Calculated properties

DD-r²SCANH with spin-orbit coupling run on Cu2BaSe2 (No. 62) finished: excess of the least direct gap over the band gap by DD-r2SCANH = 0.00 eV
DD-r²SCANH run on Na2H2S3O10F2 (No. 1) finished: excess of the least direct gap over the band gap by DD-r2SCANH = 0.04 eV
DD-r²SCANH with spin-orbit coupling run on ordered LuOI0.5Br0.5 (No. 51) finished: excess of the least direct gap over the band gap by DD-r2SCANH = 0.00 eV
DD-r²SCANH with spin-orbit coupling run on beta-K2SO4-type Ba2SiO4 finished: excess of the least direct gap over the band gap by DD-r2SCANH = 0.00 eV
DD-r²SCANH with spin-orbit coupling run on BaCsSb (No. 129) finished: excess of the least direct gap over the band gap by DD-r2SCANH = 0.00 eV
DD-r²SCANH run on Al2Si4O11 (No. 1) finished: excess of the least direct gap over the band gap by DD-r2SCANH = 0.00 eV
DD-r²SCANH with spin-orbit coupling run on BiSI (No. 216) finished: excess of the least direct gap over the band gap by DD-r2SCANH = 0.48 eV
DD-r²SCANH with spin-orbit coupling run on Bi2Ag3LiO6 (No. 182) finished: excess of the least direct gap over the band gap by DD-r2SCANH = 0.07 eV
DD-r²SCANH run on montebrasite (LiAlPO5H) finished: excess of the least direct gap over the band gap by DD-r2SCANH = 0.03 eV
DD-r²SCANH with spin-orbit coupling run on LaNaS2 (No. 160) finished: excess of the least direct gap over the band gap by DD-r2SCANH = 0.28 eV
DD-r²SCANH with spin-orbit coupling run on SrAgTeF (P4/nmm) finished: excess of the least direct gap over the band gap by DD-r2SCANH = 0.00 eV
DD-r²SCANH with spin-orbit coupling run on double perovskite MoCaSr2O6 finished: excess of the least direct gap over the band gap by DD-r2SCANH = 0.04 eV
DD-r²SCANH with spin-orbit coupling run on ordered CsIn0.5Ga0.5H2 (No. 11) finished: excess of the least direct gap over the band gap by DD-r2SCANH = 0.05 eV
DD-r²SCANH with spin-orbit coupling run on RbBF4 (No. 141) finished: excess of the least direct gap over the band gap by DD-r2SCANH = 0.00 eV
DD-r²SCANH with spin-orbit coupling run on RbPO3 (No. 62) finished: excess of the least direct gap over the band gap by DD-r2SCANH = 0.00 eV
DD-r²SCANH run on K2NiF4-type MgK2F4 finished: excess of the least direct gap over the band gap by DD-r2SCANH = 0.15 eV
DD-r²SCANH with spin-orbit coupling run on Ag2BiO3 (Pnn2) finished: excess of the least direct gap over the band gap by DD-r2SCANH = 0.01 eV
DD-r²SCANH run on MgP2 (P21/c) finished: excess of the least direct gap over the band gap by DD-r2SCANH = 0.15 eV
DD-r²SCANH with spin-orbit coupling run on NaAg3Bi2O6 (P6322) finished: excess of the least direct gap over the band gap by DD-r2SCANH = 0.05 eV
DD-r²SCANH with spin-orbit coupling run on YPO4 (F-43m) finished: excess of the least direct gap over the band gap by DD-r2SCANH = 0.00 eV
DD-r²SCANH with spin-orbit coupling run on Au2SrS2 (No. 141) finished: excess of the least direct gap over the band gap by DD-r2SCANH = 0.00 eV
DD-r²SCANH with spin-orbit coupling run on PdTl2Cl4 (No. 123) finished: excess of the least direct gap over the band gap by DD-r2SCANH = 0.84 eV
DD-r²SCANH with spin-orbit coupling run on TaTl3S4 (No. 217) finished: excess of the least direct gap over the band gap by DD-r2SCANH = 0.23 eV
DD-r²SCANH with spin-orbit coupling run on α-GaO2H (No. 62) finished: excess of the least direct gap over the band gap by DD-r2SCANH = 0.00 eV
DD-r²SCANH with spin-orbit coupling run on Lu8Sr3O15 (No. 8) finished: excess of the least direct gap over the band gap by DD-r2SCANH = 0.09 eV
DD-r²SCANH with spin-orbit coupling run on BiF3 (No. 148) finished: excess of the least direct gap over the band gap by DD-r2SCANH = 0.34 eV
DD-r²SCANH run on alpha-MgLiP finished: excess of the least direct gap over the band gap by DD-r2SCANH = 1.26 eV
DD-r²SCANH run on MgSO4 (I-4) finished: excess of the least direct gap over the band gap by DD-r2SCANH = 0.00 eV
DD-r²SCANH with spin-orbit coupling run on AlAg2NaF6 (No. 148) finished: excess of the least direct gap over the band gap by DD-r2SCANH = 0.18 eV
DD-r²SCANH with spin-orbit coupling run on TaO2Cl (No. 63) finished: excess of the least direct gap over the band gap by DD-r2SCANH = 0.16 eV
DD-r²SCANH with spin-orbit coupling run on In4Ba5Te4S7 (No. 44) finished: excess of the least direct gap over the band gap by DD-r2SCANH = 0.01 eV
DD-r²SCANH with spin-orbit coupling run on Pt2SBr2 (No. 119) finished: excess of the least direct gap over the band gap by DD-r2SCANH = 0.67 eV